Computed values

| Formula | Symmetry | Case | Functional | Remark | Result |
|---|---|---|---|---|---|
| wurtzite GaN | P63mc | B on Ga's site next to Cd on Ga's site, charge 0, spin 1/2, about C1 symmetry, nucleus: Ga with 4 N at 1.94 to 2.00 Å, 3.28 Å from the atom with the most spin | hybrid DFT (HSE06) | - | quadrupole coupling eQVzz/h of ⁶⁹Ga 7.28 MHz; field-gradient asymmetry η 0.73; net spin on the atom (in its Voronoi cell) -0.002 electrons; net s spin on the atom (in its PAW sphere) -0.001 electrons; net p spin on the atom (in its PAW sphere) -0.001 electrons |
| SnS-type SnGeSSe monolayer with Ge and Se on top and Sn and S on the bottom | - | relaxed from a polar initial structure | r²SCAN+rVV10 | not checked against measurements | shortest Sn-S distance (Sn with 5 neighbors) 2.64 Å; longest Sn-S distance (Sn with 5 neighbors) 3.38 Å; Sn-Se distance (Sn with 5 neighbors) 2.70 Å; Ge-S distance (Ge with 5 neighbors) 2.38 Å; shortest Ge-Se distance (Ge with 5 neighbors) 2.59 Å; longest Ge-Se distance (Ge with 5 neighbors) 3.38 Å |
| amorphous Al2O3 with 7.2 F atoms/nm² | - | C atom (bonded to 3 H and Al; one of 2 alike) of intact adsorbed AlMe2(OiPr), adsorbed at an areal density of 0.90/nm² | HSE06 ΔSCF on r²SCAN+rVV10 geometries | not checked against measurements; one small patch, and a learned potential made the glass; the surface is metastable, as it has a lower form; a bond of the surface opens | core-level C 1s binding-energy shift (relative to C bonded to 3 H and Al in gaseous AlMe2(OiPr)) -0.45 eV |
| near-interface V_O, SiO2 on Si-strained Si0.75Ge0.25(110) | - | 0.1 Å into the Si0.75Ge0.25 from interface 1, total charge 0, reaction: Si-Si + H2O → Si-OH + H-Si | r²SCAN + transition-state theory with a kT/h prefactor | one path at one site in one model; an end point may not be fully relaxed; not checked against measurements | log10 of the zero-point-corrected forward rate per second (at 125 °C) -4.6; log10 of the zero-point-corrected forward rate per second (at 400 °C) 2.8; log10 of the zero-point-corrected reverse rate per second (at 125 °C) -11.9; log10 of the zero-point-corrected reverse rate per second (at 400 °C) -1.6 |
| amorphous In-Ga-Zn oxide (In:Ga:Zn = 1:1:4) | - | H atom (neighbours Zn at 1.64 Å (which has 3 O), In at 2.13 Å (6 O); nearest O at 2.60 and 2.65 Å) at an O vacancy with one H 2.3 Å away (charge 0; as H on metal; the missing O was bonded to 1 In and 3 Zn; the metals nearest to the vacant site are Zn at 1.7 Å, Zn at 1.8 Å, Zn at 1.8 Å, In at 2.3 Å and Ga at 3.6 Å) | DFT (r2SCAN) | a learned potential made the glass; it may ionize in a larger cell; this form is never the stable one in HSE06 | net s spin on the atom (in its PAW sphere) 0.037 electrons |
| reaction Ru(CH2CHCHCH2)(PhEt)* → Ru(CH2CHCHCH)(PhEt)* + H* on Ru(10-15) precovered with 5.9 NH per nm² | - | 1.69 nm² cell, PhEt: ethylbenzene | r²SCAN+rVV10//rev-vdW-DF2 | the same calculation in rev-vdW-DF2 missed its lab check on clean surfaces' barriers; the layer rearranges into a higher form than its reference, and a lower one may exist; the search may have missed a lower arrangement of the layer; it binds differently on the clean surface | energy of the transition state less that on the clean surface, both relative to the gas 1.87 eV |
| amorphous In-Ga oxide (In:Ga = 1:5) | - | Ga atom (neighbours O at 1.80, 1.84, 1.84 and 1.85 Å; nearest metal Ga at 2.90 Å; 2.68 Å from the defect) at an O vacancy (charge +2; the missing O was bonded to 3 Ga; nearest metals Ga at 2.1 Å, Ga at 2.3 Å, Ga at 2.7 Å, Ga at 2.7 Å and Ga at 3.8 Å) | DFT (r2SCAN) | not checked against measurements; a learned potential made the glass; without the cell's charged background, about 0.2 eV higher per unit of positive charge; with the core hole its sign may differ | initial-state Ga 1s binding-energy shift (relative to its element's mean in the defect-free film) 0.36 eV; initial-state Ga 1s binding-energy shift (relative to the same atom without the defect) 0.78 eV |
| water attack on the SiN_x model cluster Si(OH)3-NHSiH3 in the aqueous phase with rupture of the Si–N bond | - | associative route in pure H₂O, 2 explicit waters in addition to the reactants | LC-ωPBE-D3(BJ)/SMD//B3LYP-D4 | this method missed its lab check | Gibbs energy of the reactant complex relative to the separated reactants (25 °C) 18.5 kJ/mol; Gibbs energy of the first transition state relative to the separated reactants (Si-O forms and 2 H transfers, 25 °C) 88.6 kJ/mol; Gibbs energy of the intermediate relative to the separated reactants (adduct, 25 °C) 27.4 kJ/mol; Gibbs energy of the second transition state relative to the separated reactants (Si-N breaks, 25 °C) 33.8 kJ/mol; Gibbs energy of the product complex relative to the separated reactants (25 °C) -14.4 kJ/mol |
| interstitial-type O defect near the interface of an orthorhombic Hf0.5Zr0.5O2(100) layer on non-crystalline SiO2 | - | 0.1 Å into the orthorhombic Hf0.5Zr0.5O2 from interface 1, bonded to 2 Hf + 1 Zr at charge +1, bonded to 1 Hf + 1 Si + 1 Zr at charge -2 | hybrid DFT (HSE06) | one site in one model; the defect moves or rebonds away from this site; this method missed its lab check | isotropic O-17 hyperfine coupling of the atom with the most spin (charge state +1) -49.3 MHz |
| reaction Al(dmap)Cl2* → Al(dmap)Cl* + Cl* on Al-terminated NiAl(100) | - | dmap: 1-dimethylamino-2-propoxide | RPBE//rev-vdW-DF2 | this method puts whole depositions too far uphill | reaction energy (each species adsorbed separately) -0.26 eV |
| Pca2₁ ZrO2 with Y on 9.38% and V on 9.38% of the cation sites | - | zero pressure, single Zr26Y3V3O64 SQS realization, uniform (no nucleation or domain walls) switching via Pbcm with through-plane O displacement past the cations | DFT (LDA) | not checked against measurements; the polar phase is strongly distorted | switching barrier 87.7 meV per formula unit; energy of the reversed state relative to the start, with the dopants left in place 11.5 meV per formula unit; spontaneous polarization (half the charge switched along c) 78.1 μC/cm² |
| Ta | Im-3m | Fe diffusing by the vacancy mechanism, substitutional on the Ta site, paired with V_Ta | optB86b-vdW on r²SCAN geometries | - | magnetic moment of Fe (at the transition state) 1.82 μB |
| amorphous Ga-Zn mixed oxide with a molar Ga-to-Zn ratio of 1:1 | - | Zn atom (neighbours O at 1.89, 2.02, 2.06 and 2.15 Å; nearest metal Ga at 2.80 Å; 2.44 Å from the defect) at interstitial H (charge +1; as a hydroxyl; nearest metals Zn at 2.4 Å, Zn at 2.5 Å, Zn at 2.5 Å, Ga at 3.0 Å and Zn at 3.0 Å) | DFT (r2SCAN) | such values missed their lab check; a learned potential made the glass | quadrupole coupling C_Q of ⁶⁷Zn -25.2 MHz; field-gradient asymmetry η 0.56 |
| alpha-quartz SiO2 | - | N substituting for O neighboring N substituting for O, ground-state structure at each charge state q | hybrid DFT (HSE06) | the supercell may bias an open shell's anisotropy; depends on the cell's size; not checked against measurements | lowest principal value of the elastic dipole (positive if it expands the crystal) (charge +1, Fermi level at the valence band top) -16.6 eV; middle principal value of the elastic dipole (positive if it expands the crystal) (charge +1, Fermi level at the valence band top) -8.8 eV; highest principal value of the elastic dipole (positive if it expands the crystal) (charge +1, Fermi level at the valence band top) 2.2 eV |
| interstitial H near the Si3N4/GaN(1-100) interface | - | distance 0.0 Å into GaN from interface 2, bonding: 1 N at q = +1, 1 Si at q = -1 | HISS | one site in one model; one charge is only metastable; the defect moves or rebonds away from this site; the H stays a proton, with its electrons on the stack's own atoms; its depth differs with its charge; the same calculation in HSE06 missed its lab check | transition level above valence band of GaN (+1/0) 4.47 eV |
| m-HfO2 | - | Hf vacancy neighboring W substituting for Hf, M_tot = 2 μ_B at q = +2, M_tot = 1 μ_B at q = +1 | HISS + one-dimensional multiphonon theory with HSE06 coupling | the same atoms are lower as another defect; the pair isn't bound at some charges; the host also self-traps holes; such values missed their lab check badly, and real capture can be far faster | direct multiphonon capture cross-section at 300 K (hole capture at charge +1) 1.5e-17 cm² |
| non-crystalline In–Ga–Zn oxide with [In]:[Ga]:[Zn] = 5:1:3 | - | O atom (bonded to 4 In; 3.51 Å from the defect) at an O vacancy holding one H (charge +1; as H on metal; the missing O was bonded to 4 In; nearest metals In at 2.0 Å, In at 2.0 Å, In at 2.3 Å, In at 3.6 Å and In at 3.6 Å) | DFT (r2SCAN) | not checked against measurements; a learned potential made the glass; without the cell's charged background, about 0.2 eV higher per unit of positive charge; with the core hole its sign may differ | initial-state O 1s binding-energy shift (relative to its element's mean in the defect-free film) -0.30 eV; initial-state O 1s binding-energy shift (relative to the same atom without the defect) 0.18 eV |
| amorphous In-Zn mixed oxide with a molar In-to-Zn ratio of 1:5 | - | O atom (bonded to 1 In and 3 Zn; 3.27 Å from the defect) at an O vacancy holding one H (charge -1; as H on metal; the missing O was bonded to 2 In and 1 Zn; nearest metals In at 1.7 Å, Zn at 1.8 Å, In at 2.6 Å, Zn at 2.8 Å and In at 3.0 Å) | DFT (r2SCAN) | such values missed their lab check; a learned potential made the glass; it may ionize in a larger cell; metals trap two of the electrons, and in HSE06 such forms are almost never as stable as charge +1 | quadrupole coupling C_Q of ¹⁷O 1.54 MHz; field-gradient asymmetry η 0.42 |
| monocation [Hg(C5H7O2)(H2O)3]⁺ in water solution | - | roughly seesaw, singlet, ligand bound by 1 C; ligand, in any protonation state: acetylacetonate | B3LYP-D4/C-PCM with no outer waters | - | O-H bond length of the most positive H 0.974 Å; zero-point energy 478.4 kJ/mol; coordination number of Hg 4 |
| wurtzite Al0.75Sc0.25N with O on 6.25% of the anion sites and compensating vacancies on 2.08% of the cation sites | - | (0001) film at +1% biaxial strain, one quasi-random Al35Sc12N45O3 cell, uniform polarization reversal through the layered hexagonal structure | DFT (PBEsol) | - | spontaneous polarization (half the charge switched along c) 105.4 μC/cm² |
| the aqueous equilibrium [Ag(C2H8N2)(H2O)2]⁺ + C2H8N2 ⇌ [Ag(C2H8N2)2]⁺ + 2 H2O | - | ligand, in any protonation state: ethylenediamine | ωB97M-V/SMD//B3LYP-D4 with 12 explicit outer waters | this method missed its lab check; the method's mean absolute error on like measurements is 2.5 log units; a structure keeps a stray imaginary mode | log10 of the binding constant at 25 °C 5.8; standard Gibbs energy of reaction at 25 °C -33.0 kJ/mol |
| Mo | Im-3m | Cl-N pair (Cl on Mo's site and interstitial N), 108-site supercell | RPBE on rescaled r²SCAN geometries | not checked against measurements; the interaction reaches far, so further shells and periodic images may matter; only an order of magnitude, with no vibrational entropy | log10 of the equilibrium pairing constant (the pairs' concentration over the product of the lone atoms', all per host atom, in dilute solution at 100 °C) 14.4; log10 of the equilibrium pairing constant (the pairs' concentration over the product of the lone atoms', all per host atom, in dilute solution at 400 °C) 7.8 |
| a shorted capacitor of polar (Pca21) Hf0.5Zr0.5O2 (001) between Mo(110) electrodes | - | 8 cation planes thick, ordered alloy, bcc Mo strained to fit the film, single domain, polarization counted from cubic fluorite, with In in place of all the outermost cations and 1/2 O removed for each outermost cation at its top interface, polarized away from the top interface | PBEsol with a finer k-mesh on r²SCAN+rVV10 geometries | the same calculation in HSE06 missed its lab check; an interface reacted | electron barrier (interface that the polarization points away from) 2.93 eV; electron barrier (interface that the polarization points toward) 1.17 eV; hole barrier (interface that the polarization points away from) 0.99 eV; hole barrier (interface that the polarization points toward) 2.75 eV |
| amorphous In-Zn mixed oxide with a molar In-to-Zn ratio of 1:3 | - | Zn atom (bonded to 5 O; 3.69 Å from the defect) at an O vacancy (charge 0; the missing O was bonded to 1 In and 3 Zn; nearest metals In at 1.7 Å, Zn at 1.8 Å, Zn at 2.1 Å, Zn at 2.5 Å and In at 3.3 Å) | HSE06 on r²SCAN geometries | such values missed their lab check; a learned potential made the glass; it may ionize in a larger cell | quadrupole coupling C_Q of ⁶⁷Zn 11.5 MHz |